Relaxed structures from a DFT study of Al(C2H5)2Br adsorbed on Al-terminated D023-ZrAl3(110)

They can include metastable forms and reference structures, such as a clean host or a free molecule. Learned potentials proposed many of the starting structures, and made any amorphous part.

A slab (Al67BrC4H10Zr18), relaxed in rev-vdW-DF2 with the first 48 atoms held:
100
Lattice="12.1265 0 0 -0.2084 12.1247 0 0 0 27.5" pbc="T T F"
Al 6.063 0 6
Al 0.993 1.01 6
Al 8.05 2.021 6
Al 2.979 3.031 6
Al 10.036 4.042 6
Al 4.966 5.052 6
Al -0.104 6.062 6
Al 6.952 7.073 6
Al 1.882 8.083 6
Al 8.938 9.094 6
Al 3.869 10.104 6
Al 10.925 11.114 6
Al 3.529 0.505 7.417
Zr 10.662 1.439 7.417
Zr 5.437 2.602 7.417
Al 0.444 3.537 7.417
Al 7.502 4.546 7.417
Zr 2.508 5.481 7.417
Zr 9.41 6.644 7.417
Al 4.416 7.579 7.417
Al 11.474 8.588 7.417
Zr 6.481 9.523 7.417
Zr 1.256 10.685 7.417
Al 8.389 11.62 7.417
Al 6.063 0 8.834
Al 0.993 1.01 8.834
Al 8.05 2.021 8.834
Al 2.979 3.031 8.834
Al 10.036 4.042 8.834
Al 4.966 5.052 8.834
Al -0.104 6.062 8.834
Al 6.952 7.073 8.834
Al 1.882 8.083 8.834
Al 8.938 9.094 8.834
Al 3.869 10.104 8.834
Al 10.925 11.114 8.834
Zr 3.451 0.581 10.25
Al 10.584 1.516 10.25
Al 5.515 2.525 10.25
Zr 0.522 3.46 10.25
Zr 7.423 4.623 10.25
Al 2.43 5.558 10.25
Al 9.488 6.567 10.25
Zr 4.495 7.502 10.25
Zr 11.396 8.665 10.25
Al 6.403 9.599 10.25
Al 1.334 10.608 10.25
Zr 8.467 11.543 10.25
Al 8.054 2.025 11.581
Al 10.034 4.044 11.585
Al 12.016 6.072 11.582
Al 1.89 8.085 11.556
Al 5.854 12.122 11.553
Al 1.01 1.017 11.713
Al 2.98 3.026 11.691
Al 4.984 5.074 11.72
Al 6.933 7.065 11.721
Al 8.942 9.105 11.711
Al 3.864 10.096 11.69
Al 10.907 11.1 11.716
Zr 5.456 2.601 13.036
Zr 2.494 5.487 13.045
Zr 9.404 6.632 13.047
Zr 6.474 9.543 13.036
Zr 10.668 1.441 13.055
Zr 1.248 10.649 13.063
Al 11.38 8.631 13.348
Al 3.48 0.53 13.386
Al 7.431 4.621 13.427
Al 4.441 7.576 13.401
Al 8.44 11.569 13.369
Al 0.527 3.448 13.46
Al 6.099 0.022 14.186
Al 8.064 2.031 14.231
Al 10.036 4.035 14.238
Al 12.005 6.041 14.232
Al 1.841 8.03 14.183
Al 3.018 3.031 14.474
Al 4.971 5.082 14.539
Al 6.91 7.091 14.542
Al 8.929 9.111 14.529
Al 10.861 11.131 14.512
Al 0.977 0.982 14.636
Al 3.895 10.127 14.576
Al 1.159 10.359 15.854
C 4.071 10.099 16.614
H 5.995 11.137 16.73
H 11.788 8.626 16.825
H 4.485 9.095 16.824
H 4.791 0.072 16.992
Br 1.493 0.535 17.082
H 1.957 7.487 17.163
H 3.125 10.126 17.189
C 4.986 11.188 17.181
C 0.515 9.147 17.303
C 1.46 8.11 17.927
H 0.074 9.781 18.091
H 5.125 11.094 18.272
H 2.255 8.584 18.521
H 0.917 7.423 18.596

A slab (Al67BrC4H10Zr18), relaxed in rev-vdW-DF2 with the first 48 atoms held:
100
Lattice="12.1265 0 0 -0.2084 12.1247 0 0 0 27.5" pbc="T T F"
Al 6.063 0 6
Al 0.993 1.01 6
Al 8.05 2.021 6
Al 2.979 3.031 6
Al 10.036 4.042 6
Al 4.966 5.052 6
Al -0.104 6.062 6
Al 6.952 7.073 6
Al 1.882 8.083 6
Al 8.938 9.094 6
Al 3.869 10.104 6
Al 10.925 11.114 6
Al 3.529 0.505 7.417
Zr 10.662 1.439 7.417
Zr 5.437 2.602 7.417
Al 0.444 3.537 7.417
Al 7.502 4.546 7.417
Zr 2.508 5.481 7.417
Zr 9.41 6.644 7.417
Al 4.416 7.579 7.417
Al 11.474 8.588 7.417
Zr 6.481 9.523 7.417
Zr 1.256 10.685 7.417
Al 8.389 11.62 7.417
Al 6.063 0 8.834
Al 0.993 1.01 8.834
Al 8.05 2.021 8.834
Al 2.979 3.031 8.834
Al 10.036 4.042 8.834
Al 4.966 5.052 8.834
Al -0.104 6.062 8.834
Al 6.952 7.073 8.834
Al 1.882 8.083 8.834
Al 8.938 9.094 8.834
Al 3.869 10.104 8.834
Al 10.925 11.114 8.834
Zr 3.451 0.581 10.25
Al 10.584 1.516 10.25
Al 5.515 2.525 10.25
Zr 0.522 3.46 10.25
Zr 7.423 4.623 10.25
Al 2.43 5.558 10.25
Al 9.488 6.567 10.25
Zr 4.495 7.502 10.25
Zr 11.396 8.665 10.25
Al 6.403 9.599 10.25
Al 1.334 10.608 10.25
Zr 8.467 11.543 10.25
Al 8.048 2.013 11.587
Al 10.038 4.042 11.587
Al 12.017 6.06 11.587
Al 1.885 8.083 11.588
Al 3.879 10.107 11.591
Al 5.843 12.118 11.564
Al 1.016 1.032 11.727
Al 2.959 3.013 11.723
Al 4.96 5.047 11.676
Al 6.943 7.067 11.701
Al 10.938 11.125 11.67
Al 8.967 9.118 11.751
Zr 10.655 1.462 13.04
Zr 5.446 2.581 13.044
Zr 2.481 5.491 13.042
Zr 9.402 6.637 13.048
Zr 1.283 10.673 13.049
Zr 6.479 9.523 13.093
Al 4.494 7.481 13.339
Al 3.48 0.557 13.427
Al 0.497 3.485 13.403
Al 7.426 4.602 13.404
Al 11.397 8.661 13.374
Al 8.505 11.519 13.417
Al 6.097 0.042 14.195
Al 8.062 2.024 14.235
Al 10.026 4.057 14.238
Al 11.998 6.078 14.242
Al 1.881 8.072 14.244
Al 3.847 10.078 14.235
Al 10.987 11.163 14.446
Al 1.013 1.036 14.544
Al 2.954 3.018 14.542
Al 4.925 5.021 14.452
Al 6.991 7.031 14.583
Al 8.993 9.006 14.789
Al 6.31 9.547 15.86
C 9.45 9.186 16.77
H 10.326 8.519 16.875
H 10.695 10.998 16.874
Br 6.206 7.182 17.003
H 3.942 11.122 17.219
H 8.972 11.303 17.16
C 9.777 10.572 17.333
H 6.431 11.668 17.28
H 8.66 8.711 17.376
C 6.072 10.643 17.496
C 4.614 10.691 17.982
H 4.232 9.685 18.22
H 6.729 10.248 18.289
H 9.979 10.549 18.418
H 4.503 11.307 18.889

A slab (Al67BrC4H10Zr18), relaxed in rev-vdW-DF2 with the first 48 atoms held:
100
Lattice="12.1265 0 0 -0.2084 12.1247 0 0 0 27.5" pbc="T T F"
Al 6.063 0 6
Al 0.993 1.01 6
Al 8.05 2.021 6
Al 2.979 3.031 6
Al 10.036 4.042 6
Al 4.966 5.052 6
Al -0.104 6.062 6
Al 6.952 7.073 6
Al 1.882 8.083 6
Al 8.938 9.094 6
Al 3.869 10.104 6
Al 10.925 11.114 6
Al 3.529 0.505 7.417
Zr 10.662 1.439 7.417
Zr 5.437 2.602 7.417
Al 0.444 3.537 7.417
Al 7.502 4.546 7.417
Zr 2.508 5.481 7.417
Zr 9.41 6.644 7.417
Al 4.416 7.579 7.417
Al 11.474 8.588 7.417
Zr 6.481 9.523 7.417
Zr 1.256 10.685 7.417
Al 8.389 11.62 7.417
Al 6.063 0 8.834
Al 0.993 1.01 8.834
Al 8.05 2.021 8.834
Al 2.979 3.031 8.834
Al 10.036 4.042 8.834
Al 4.966 5.052 8.834
Al -0.104 6.062 8.834
Al 6.952 7.073 8.834
Al 1.882 8.083 8.834
Al 8.938 9.094 8.834
Al 3.869 10.104 8.834
Al 10.925 11.114 8.834
Zr 3.451 0.581 10.25
Al 10.584 1.516 10.25
Al 5.515 2.525 10.25
Zr 0.522 3.46 10.25
Zr 7.423 4.623 10.25
Al 2.43 5.558 10.25
Al 9.488 6.567 10.25
Zr 4.495 7.502 10.25
Zr 11.396 8.665 10.25
Al 6.403 9.599 10.25
Al 1.334 10.608 10.25
Zr 8.467 11.543 10.25
Al 8.05 2.026 11.558
Al 12.02 6.061 11.556
Al 1.886 8.088 11.581
Al 3.868 10.102 11.586
Al 5.861 12.121 11.586
Al 1.001 1.029 11.712
Al 2.979 3.034 11.686
Al 10.034 4.034 11.662
Al 4.987 5.071 11.721
Al 6.944 7.052 11.72
Al 8.947 9.095 11.706
Al 10.912 11.102 11.705
Zr 5.444 2.59 13.047
Zr 2.506 5.502 13.035
Zr 9.431 6.627 13.044
Zr 6.464 9.519 13.043
Zr 10.632 1.437 13.07
Zr 1.251 10.692 13.057
Al 3.439 0.587 13.449
Al 0.486 3.488 13.366
Al 7.487 4.574 13.427
Al 4.484 7.515 13.418
Al 11.413 8.649 13.391
Al 8.438 11.525 13.364
Al 8.002 1.971 14.186
Al -0.08 6.106 14.182
Al 1.89 8.103 14.233
Al 3.86 10.109 14.239
Al 5.836 12.107 14.236
Al 2.981 3.072 14.468
Al 10.077 4.078 14.507
Al 4.989 5.063 14.539
Al 6.954 7.044 14.533
Al 8.942 9.075 14.506
Al 10.926 11.088 14.497
Al 0.961 0.987 14.633
Al 10.447 1.733 15.898
C 10.191 4.092 16.615
H 10.91 4.932 16.663
H 8.468 5.423 16.74
H 8.584 11.191 16.711
Br 0.677 1.467 17.086
H 8.071 3.736 17.083
C 8.845 4.508 17.223
H 8.299 1.457 17.304
H 10.681 3.37 17.299
C 9.328 1.069 17.413
C 9.071 11.67 17.576
H 10.079 11.233 17.672
H 9.727 1.536 18.332
H 8.923 4.707 18.304
H 8.503 11.368 18.472

A slab (Al67BrC4H10Zr18), relaxed in rev-vdW-DF2 with the first 48 atoms held:
100
Lattice="12.1265 0 0 -0.2084 12.1247 0 0 0 27.5" pbc="T T F"
Al 6.063 0 6
Al 0.993 1.01 6
Al 8.05 2.021 6
Al 2.979 3.031 6
Al 10.036 4.042 6
Al 4.966 5.052 6
Al -0.104 6.062 6
Al 6.952 7.073 6
Al 1.882 8.083 6
Al 8.938 9.094 6
Al 3.869 10.104 6
Al 10.925 11.114 6
Al 3.529 0.505 7.417
Zr 10.662 1.439 7.417
Zr 5.437 2.602 7.417
Al 0.444 3.537 7.417
Al 7.502 4.546 7.417
Zr 2.508 5.481 7.417
Zr 9.41 6.644 7.417
Al 4.416 7.579 7.417
Al 11.474 8.588 7.417
Zr 6.481 9.523 7.417
Zr 1.256 10.685 7.417
Al 8.389 11.62 7.417
Al 6.063 0 8.834
Al 0.993 1.01 8.834
Al 8.05 2.021 8.834
Al 2.979 3.031 8.834
Al 10.036 4.042 8.834
Al 4.966 5.052 8.834
Al -0.104 6.062 8.834
Al 6.952 7.073 8.834
Al 1.882 8.083 8.834
Al 8.938 9.094 8.834
Al 3.869 10.104 8.834
Al 10.925 11.114 8.834
Zr 3.451 0.581 10.25
Al 10.584 1.516 10.25
Al 5.515 2.525 10.25
Zr 0.522 3.46 10.25
Zr 7.423 4.623 10.25
Al 2.43 5.558 10.25
Al 9.488 6.567 10.25
Zr 4.495 7.502 10.25
Zr 11.396 8.665 10.25
Al 6.403 9.599 10.25
Al 1.334 10.608 10.25
Zr 8.467 11.543 10.25
Al 6.065 0 11.587
Al 8.044 2.018 11.586
Al 10.039 4.042 11.588
Al -0.094 6.064 11.59
Al 1.87 8.076 11.564
Al 3.868 10.095 11.587
Al 0.987 1.004 11.675
Al 2.97 3.027 11.7
Al 6.965 7.083 11.669
Al 8.961 9.115 11.726
Al 10.904 11.096 11.722
Al 4.993 5.077 11.752
Zr 10.635 1.449 13.042
Zr 5.43 2.595 13.045
Zr 9.436 6.631 13.049
Zr 6.474 9.545 13.04
Zr 1.265 10.663 13.042
Zr 2.505 5.48 13.102
Al 0.521 3.437 13.341
Al 3.454 0.558 13.397
Al 7.422 4.62 13.374
Al 4.531 7.477 13.419
Al 11.426 8.64 13.426
Al 8.441 11.569 13.402
Al 6.053 0.016 14.238
Al 8.024 2.036 14.242
Al 10.033 4.029 14.243
Al 11.998 6.038 14.233
Al 1.917 8.124 14.195
Al 3.879 10.107 14.235
Al 0.953 0.976 14.449
Al 7.014 7.122 14.443
Al 8.957 9.12 14.543
Al 10.899 11.101 14.541
Al 3.023 2.984 14.576
Al 5.015 4.968 14.79
Al 2.292 5.46 15.88
C 5.485 5.146 16.765
H 6.364 4.482 16.87
H 6.724 6.961 16.868
Br 2.257 3.099 17.003
H 5.001 7.262 17.154
H 2.564 7.563 17.225
C 5.808 6.533 17.328
H 4.697 4.667 17.372
H 0.952 6.907 17.439
C 2.024 6.626 17.468
H 6.012 6.513 18.413
H 3.461 5.876 18.948
C 2.397 6.143 18.873
H 1.819 5.251 19.155
H 2.199 6.917 19.631

A slab (Al67BrC4H10Zr18), relaxed in rev-vdW-DF2 with the first 48 atoms held:
100
Lattice="12.1265 0 0 -0.2084 12.1247 0 0 0 27.5" pbc="T T F"
Al 6.063 0 6
Al 0.993 1.01 6
Al 8.05 2.021 6
Al 2.979 3.031 6
Al 10.036 4.042 6
Al 4.966 5.052 6
Al -0.104 6.062 6
Al 6.952 7.073 6
Al 1.882 8.083 6
Al 8.938 9.094 6
Al 3.869 10.104 6
Al 10.925 11.114 6
Al 3.529 0.505 7.417
Zr 10.662 1.439 7.417
Zr 5.437 2.602 7.417
Al 0.444 3.537 7.417
Al 7.502 4.546 7.417
Zr 2.508 5.481 7.417
Zr 9.41 6.644 7.417
Al 4.416 7.579 7.417
Al 11.474 8.588 7.417
Zr 6.481 9.523 7.417
Zr 1.256 10.685 7.417
Al 8.389 11.62 7.417
Al 6.063 0 8.834
Al 0.993 1.01 8.834
Al 8.05 2.021 8.834
Al 2.979 3.031 8.834
Al 10.036 4.042 8.834
Al 4.966 5.052 8.834
Al -0.104 6.062 8.834
Al 6.952 7.073 8.834
Al 1.882 8.083 8.834
Al 8.938 9.094 8.834
Al 3.869 10.104 8.834
Al 10.925 11.114 8.834
Zr 3.451 0.581 10.25
Al 10.584 1.516 10.25
Al 5.515 2.525 10.25
Zr 0.522 3.46 10.25
Zr 7.423 4.623 10.25
Al 2.43 5.558 10.25
Al 9.488 6.567 10.25
Zr 4.495 7.502 10.25
Zr 11.396 8.665 10.25
Al 6.403 9.599 10.25
Al 1.334 10.608 10.25
Zr 8.467 11.543 10.25
Al 8.048 2.013 11.587
Al 10.038 4.042 11.587
Al 12.016 6.059 11.587
Al 1.885 8.083 11.588
Al 3.878 10.107 11.59
Al 5.843 12.118 11.565
Al 1.015 1.032 11.727
Al 2.959 3.013 11.723
Al 4.959 5.046 11.676
Al 6.943 7.067 11.701
Al 10.938 11.125 11.67
Al 8.967 9.118 11.752
Zr 10.655 1.462 13.04
Zr 5.446 2.58 13.044
Zr 2.481 5.491 13.042
Zr 9.402 6.637 13.048
Zr 1.282 10.673 13.048
Zr 6.478 9.522 13.094
Al 4.493 7.48 13.339
Al 3.479 0.557 13.427
Al 0.496 3.485 13.402
Al 7.426 4.601 13.401
Al 11.395 8.661 13.376
Al 8.503 11.52 13.415
Al 6.096 0.04 14.196
Al 8.061 2.023 14.236
Al 10.025 4.057 14.239
Al 11.997 6.078 14.243
Al 1.88 8.071 14.243
Al 3.844 10.078 14.232
Al 10.985 11.163 14.445
Al 1.011 1.036 14.544
Al 2.953 3.018 14.542
Al 4.924 5.02 14.452
Al 6.993 7.028 14.581
Al 8.989 9.008 14.791
Al 6.292 9.531 15.858
C 9.436 9.201 16.773
H 10.329 8.559 16.884
H 10.627 11.048 16.883
Br 6.21 7.156 16.999
H 3.876 11.029 17.214
H 8.896 11.305 17.154
C 9.719 10.596 17.336
H 6.348 11.64 17.301
H 8.655 8.705 17.375
C 6.016 10.605 17.504
C 4.554 10.607 17.977
H 4.197 9.59 18.201
H 6.677 10.219 18.298
H 9.912 10.58 18.422
H 4.419 11.21 18.89
